According to r²SCAN+rVV10, SbPO4 (P2_1/m) has a shear modulus of elasticity of 24 GPa and an elastic modulus of 62 GPa.
At the r2SCAN level, low-temperature argyrodite Cu8GeS6 shows a ρ of 5.25 g/cc, a signed distance to the hull of all other phases (positive above) of 79 meV/atom and a cohesive energy of 3.75 eV atom⁻¹. Measurements on Cu8GeS6 (Pmn21) find a density of 5.24 g/cm³ (α, experimental density).